Computed values

Task: estimate the r2SCAN+rVV10 result for an m-ZrO2 (110) slab in vacuum (P21/c, 3 cation layers) (bare) (remark: not checked against measurements).
Answer: layer-averaged bond length for cation layer 1 (layer 1 at the face with the higher vacuum level) 2.078 Å, layer-averaged bond length for cation layer 2 (layer 1 at the face with the higher vacuum level) 2.145 Å and layer-averaged bond length for cation layer 3 (layer 1 at the face with the higher vacuum level) 2.044 Å

Q: What does r2SCAN+rVV10 give for an unsupported (111) nanosheet comprising 5 cationic layers of orthorhombic Pca21-HfO2 (polar axis c, with 1 × (O replaced by 2 F) on each face per 45 Å² cell) (remark: not checked against measurements)?
A: The average nearest-neighbour bond length in cation plane 1 starting from the polarisation's positive face is 2.105 Å, the average nearest-neighbour bond length in cation plane 2 starting from the polarisation's positive face is 2.123 Å, the average nearest-neighbour bond length in cation plane 3 starting from the polarisation's positive face is 2.121 Å, the average nearest-neighbour bond length in cation plane 4 starting from the polarisation's positive face is 2.118 Å and the average nearest-neighbour bond length in cation plane 5 starting from the polarisation's positive face is 2.093 Å.

Task: estimate the r2SCAN+rVV10 result for an unsupported (110) nanosheet comprising 8 cationic layers of orthorhombic Pca21-Hf0.5Zr0.5O2 (polar axis c, Hf and Zr in alternate planes, with 4 H2O taken up on each face per 37 Å² cell) (remark: not checked against measurements).
Answer: average nearest-neighbour bond length in cation plane 1 counted inwards from the surface (mean of upper and lower faces) 2.135 Å, average nearest-neighbour bond length in cation plane 2 counted inwards from the surface (mean of upper and lower faces) 2.129 Å, average nearest-neighbour bond length in cation plane 3 counted inwards from the surface (mean of upper and lower faces) 2.138 Å and average nearest-neighbour bond length in cation plane 4 counted inwards from the surface (mean of upper and lower faces) 2.137 Å